First-principles data

[DFT-PBEsol] trigonal titanium dioxide (P3₂21) (remark: doubtful): directionally averaged hole effective mass (harmonic mean) = 1.679 m_e [lab value: TiO2 (anatase, I41/amd): hole mass = 0.8 m_e (298 K)]
[SCAN] tetragonal ordered Hf₀.₂₅Zr₀.₂₅Ti₀.₅O₂ (P422), uniaxially strained by -4.5% along [110] (remark: doubtful): directionally averaged hole effective mass (harmonic mean) = 3.608 m_e
[DFT (LDA)] rhombohedral C₂HfSi (R3m), at the lattice parameters of TiSiC₂: directionally averaged hole effective mass (harmonic mean) = 1.002 m_e
[DFT-PBEsol] triclinic BiLiO₁₂V₄ (P1̄), at 10 GPa: directionally averaged hole effective mass (harmonic mean) = 0.774 m_e
[revTPSS] rhombohedral InN₅Sc₃Y (R3m): directionally averaged hole effective mass (harmonic mean) = 0.406 m_e
[DFT-PBE] MgZn4O5 (I-4m2), -4.5% biaxial strain in the (100) plane, other dimensions held: directionally averaged hole effective mass (harmonic mean) = 0.713 m_e, E(ε) − E(0) = 49.55 meV atom⁻¹, average in-plane stress (tensile positive) = -15.16 GPa
[DFT-PBE] Rb4Pd3Ni3S8 (C2), +2% biaxial strain in the (001) plane, other dimensions held (remark: doubtful): directionally averaged hole effective mass (harmonic mean) = 3.616 m_e
[DFT-PBEsol] SnSrTi2O6 (P4mm): directionally averaged hole effective mass (harmonic mean) = 0.673 m_e
[DFT (LDA)] rhombohedral ordered Sc₀.₅Al₀.₅N (R3̄m): directionally averaged hole effective mass (harmonic mean) = 0.437 m_e
[DFT-PBEsol] Suzuki phase F₈Li₆Mg (remark: doubtful): directionally averaged hole effective mass (harmonic mean) = 3.550 m_e
[DFT-PBEsol] rutile hafnium oxide (P4₂/mnm): directionally averaged hole effective mass (harmonic mean) = 1.944 m_e
[DFT-PBE] wurtzite aluminum arsenide: directionally averaged hole effective mass (harmonic mean) = 0.292 m_e
[rSCAN] cubic double perovskite strontium gallium tantalate (remark: doubtful): directionally averaged hole effective mass (harmonic mean) = 1.220 m_e
[PW91] cubic ordered Ba₀.₅Sr₀.₅Hf₀.₅Ti₀.₅O₃ (F4̄3m) (remark: doubtful): directionally averaged hole effective mass (harmonic mean) = 1.189 m_e
[DFT-PBE] HfSi2N4 (Cc), -3.6% uniaxial strain along [100], other dimensions held: directionally averaged hole effective mass (harmonic mean) = 1.877 m_e, E(ε) − E(0) = 14.87 meV atom⁻¹, uniaxial stress (tension positive) = -12.41 GPa
[DFT-PBEsol] orthorhombic KLaO₆Ti₂ (Pmm2) (remark: doubtful): directionally averaged hole effective mass (harmonic mean) = 1.186 m_e